First-principles data

Compound, Symmetry, System, measured, Theory, Remark, Result
rhombohedral tin(II) telluride, -, -, "SnTe (Fm-3m): longitudinal speed of sound = 3.23 km/s (298 K), transverse speed of sound = 1838 m/s; SnTe (cubic, Fm-3m): Debye temperature = 140 K", "r2SCAN+rVV10, from the elastic constants", -, compressional wave speed in the polycrystal 3.29 km/s; v_t (polycrystal) 1.95 km/s; Debye characteristic temperature from elastic data 192 K
YTiNbO₆, P2₁/c, -, -, DFT-r2SCAN, -, maximum directional lattice thermal conductivity at 300 K from the Boltzmann transport equation with r2SCAN 6.00 W/(m K)
As₂Se₃ (arsenic selenide), Pnma, -, -, "AMSET without the carriers' screening of phonons (r2SCAN's bands fitted to HSE06's, with spin-orbit coupling)", -, AMSET thermopower at n = 10¹⁹ cm⁻³ and T = 600 K -364 uV/K; Fröhlich scattering rate for electrons in the pristine material at 600 K 149.5 per ps
ZrNbAl₆, P4/mmm, -, -, DFT-r2SCAN, -, volumetric mass density 4.33 g/cm^3; E_compound − E_competing phases 22 meV atom⁻¹; atomization energy per atom 4.69 eV per atom; N(E_F) 0.22 per eV per atom
RbMnO₂, P1̄, -, -, DFT-r2SCAN, -, shear modulus of elasticity 21 GPa; Young's modulus (Y) 55 GPa
Hf2AlN MAX phase, P63/mmc, -, -, DFT-r2SCAN, -, calculated energy band gap 0.0 eV
FeCo2, I4/mmm, -, -, DFT-r2SCAN, -, volume 11 Å^3/atom
zinc blende aluminum phosphide, -, -, "thermal conductivity = 0.9 W/(cm K), or 90 W/(m K) (zincblende)", Boltzmann equation in r2SCAN+rVV10, -, "Wigner coherence term as a fraction of the total lattice thermal conductivity at 300 K (r2SCAN, Boltzmann transport) 0.45 %; κ_L anisotropy (max/min) at 300 K from the r²SCAN phonon BTE 1.00; lattice thermal conductivity along the least conductive direction at 300 K (BTE, r2SCAN) 105.68 W/(m K); average phonon linewidth-to-frequency ratio at 300 K from the Boltzmann transport equation with r2SCAN 0.30 %; directionally averaged lattice thermal conductivity κ_L at 300 K from the r2SCAN phonon BTE 105.68 W/(m K)"
AgZnInTe₃, Cm, -, -, perturbation theory (r2SCAN), -, ε_∞ (AMSET input) 9.1
Rb₂SnO₂, P2₁2₁2₁, -, -, DFT-r2SCAN, -, volumetric mass density 4.37 g/cm^3; E_compound − E_competing phases -14 meV atom⁻¹; atomization energy per atom 3.60 eV per atom
Fe₂NiB(1 1 0) surface, Pnma, -, -, DFT-r2SCAN, -, vacuum work function 4.6 eV
SiTe (silicon monotelluride), P3̄m1, -, -, rev-vdW-DF2, -, volumetric mass density 4.63 g/cm^3; E_compound − E_competing phases 83 meV atom⁻¹; N(E_F) 0.09 per eV per atom
SnV₄O₁₂, P1̄, -, -, DFT-r2SCAN, -, calculated energy band gap 2.8 eV
Ti2SnO6, Pnnm, -, -, r2SCANh, without LO-TO splitting, highest optical phonon frequency at Γ 812 cm^-1
Mg2CdZnS4, I-42m, -, -, Boltzmann equation in the hybrid HSE06, -, "wave-like tunneling fraction of κ_L at 300 K from the Boltzmann transport equation with HSE06 1.24 %; HSE06 Boltzmann-transport lattice thermal conductivity anisotropy (highest/lowest direction) at 300 K 1.33; phonon thermal conductivity κ_ph in the direction where it is lowest, from the Boltzmann equation with HSE06 at 300 K 8.64 W/(m K); mean frequency-normalised phonon linewidth at 300 K from HSE06 Boltzmann transport 1.12 %; directionally averaged HSE06 κ_L at 300 K 10.6 W/(m K)"
NaBaTeF, P4/nmm, start: r²SCAN, -, GW (G0W0 from r2SCAN), -, calculated energy band gap 4.5 eV
AgSbSiO₅, Pnna, -, -, r2SCAN0, -, low-frequency dielectric constant 11
Ti₃Al₂(0001) surface, R3̄m, -, -, DFT-r2SCAN, -, γ_surf 2.1 J m⁻²
ordered AgGaSe₀.₅S₁.₅, C2, -, -, G0W0 from r2SCAN, -, "p-type Fermi surface complexity factor N_v*K* from G0W0 1.3; m_h* (G0W0, lightest direction) 0.45 m_e; G0W0 hole effective mass along the heaviest direction 1.55 m_e; assured p-type complexity factor calculated with G0W0 1.3; assured DOS mass m_d* for holes from G₀W₀ 0.95 m_e"
Sc4SiS2, Cmcm, -, -, DFT-r2SCAN, -, volumetric mass density 3.35 g/cm^3; E_compound − E_competing phases 35 meV atom⁻¹; atomization energy per atom 5.30 eV per atom; N(E_F) 0.66 per eV per atom
WC-type tantalum nitride(112̄0) surface, -, -, -, DFT-r2SCAN, -, γ_surf 3.5 J m⁻²
2H-barium nickelate, -, -, -, r2SCAN+U+rVV10, -, shear modulus of elasticity 33 GPa; Young's modulus (Y) 91 GPa
Sc₂InS, R3̄m, -, -, r2SCAN+rVV10, -, net magnetic moment μ 0.0 μ_B/atom
YCoCu, Imma, "double counting: fixed, bands: r2scan, kelvin: 600, wavelength: 5000", -, r2SCAN+DMFT at 600 K with a fixed double counting, -, "band gap in the paramagnetic state (DMFT optics) 0.0 eV; R(5000 nm) from DMFT 85 %; DMFT absorption coefficient at 5000 nm 29.4 per μm; ratio of DMFT to DFT optical spectral weight up to 0.5 eV 98 %; α_sol (flat surface, DMFT) 35.9 %; visible light transmittance of a 10 nm metal film (DMFT) 21 %"